Simulation summary

Calculations on an O atom (bonded to C, and to 2 Ru of the surface) of intact adsorbed benzaldehyde on bare Ru(0001) (coverage 0.99 per nm²) with r2SCAN+rVV10 yield a bond length O-C of 1.36 Å, a shortest bond length O-Ru (to the surface) of 2.19 Å, a longest bond length O-Ru (to the surface) of 2.40 Å and a height above the adsorbate-free surface's top heavy atom of 1.9 Å.
With r2SCAN+rVV10, we obtain for an O atom (in C2H5O2; bonded to C, and to Si of the surface) of reacted acetic acid (turned into C2H5O2 (with H from the slab, on Si)) on (110) face of silicon whose topmost atoms each carry a single hydrogen atom (coverage 0.80 per nm²) (remark: other products may be lower) a bond length O-C of 1.42 Å, a bond length O-Si (to the surface) of 1.67 Å and a height above the adsorbate-free surface's top heavy atom of 1.2 Å.
With r2SCAN+rVV10, we obtain for an O atom (in C6H5CoO; bonded to C) of the adsorbed product of the step CoCp(CO)2 → Co(C5H5)(CO)* + CO* on clean Ir(111) surface (coverage 0.98 per nm²) (remark: the product may have lower forms) a bond length O-C of 1.18 Å and a height above the adsorbate-free surface's top heavy atom of 2.9 Å.
Calculations on an O atom (in C5HF6O2; bonded to C, and to Hf of the surface; one of 2 alike) of reacted hexafluoroacetylacetone (enol) (split into C5HF6O2 (on Hf) and H (on O)) on bare monoclinic HfO2(-111) (coverage 0.76 per nm²) with r2SCAN+rVV10 (remark: other products may be lower) yield a bond length O-C of 1.24 Å, a bond length O-Hf (to the surface) of 2.20 Å and a height above the adsorbate-free surface's top heavy atom of 1.3 Å.